Calculated properties

Within HSE06 hybrid DFT, nitrogen substituting for oxygen in amorphous InGaZnO<sub>4</sub> (first shell of the O site before the defect is introduced: Ga at 1.92 Å, Zn at 1.94, 1.99 and 2.06 Å) (remark: a learned potential made the glass; not checked against measurements, and a related check on crystals missed; a single hole may be bound too weakly; one site in one model) is found to have a transition level ε(+/0) measured down from the CBM of 1.03 eV, a transition level ε(0/-) measured down from the CBM of 1.38 eV, a transition level ε(+/0) measured from the VBM of 1.45 eV and a transition level ε(0/-) measured from the VBM of 1.09 eV.